First-principles data

Compound; Symmetry; System; Method; Remark; Result
Sc₃AgAl₃Ge₂(101̄0); P6̄2m, no. 189; slab thickness = 11.7 Å; r²SCAN+D3(BJ); -; vacuum work function 3.31 eV
VRu2Ga; Fm-3m; -; AM05; -; DOS near E_F (about ±0.4 eV) 0.326 states/eV per atom
VMoN₂(112̄0); P6̄m2, no. 187; slab thickness = 4.2 Å; EV93; -; DOS near E_F (about ±0.2 eV) 0.778 states/eV per atom
CaAgZnSi₂; I4̄m2, no. 119; substitutional Mg on the Ag site, on 1 of 5 sublattice sites; DFT-PBEsol; -; DOS near E_F (about ±0.4 eV) 0.192 states/eV per atom
LaTaN₂O; Pbcm, no. 57; neutral Ta-site vacancy, calculated in a cell of 40 atoms; r²SCAN+D3(BJ); -; "net spin magnetic moment per cell 5 μB; largest single-site spin moment (m_max) 0.775 μB"
LaPtGe₂(0 0 1); Cmcm, no. 63; slab thickness = 11.0 Å; DFT-PBEsol; -; vacuum work function 3.91 eV
HfTiCu; P4/nmm; (110) surface, 6.5 Å film; DFT (LDA); -; DOS near E_F (about ±0.2 eV) 1.431 states/eV per atom
TaMoSe2Te2; P3m1; -; SCAN+rVV10; -; "DOS near E_F (about ±0.4 eV) 0.326 states/eV per atom; spin polarization around the Fermi energy -17.34 %"
Co₂AuCu₃Sn₆(112̄0); P312, no. 149; slab thickness = 7.0 Å; DFT-r2SCAN; -; "mean NN distance 2.523 Å; z_max − z_min of the slab's atomic positions 5.605 Å; shortest interatomic contact 2.493 Å"
Rh₃Ni₂CuAl₆(0 0 1); C2/m, no. 12; slab thickness = 6.2 Å; DFT-r2SCAN; doubtful; DOS near E_F (about ±0.2 eV) 0.433 states/eV per atom
Y2HfN3; I4/mmm; Bi substituting for Y, 1 in 10; DFT-PBEsol; -; DOS near E_F (about ±0.4 eV) 0.181 states/eV per atom
Ir2RhCo3; P3m1; (11-20) surface, 7.9 Å film; DFT-PBEsol; -; "DOS near E_F (about ±0.2 eV) 1.301 states/eV per atom; spin polarization around the Fermi energy -24.04 %; largest single-site spin moment (m_max) 1.906 μB"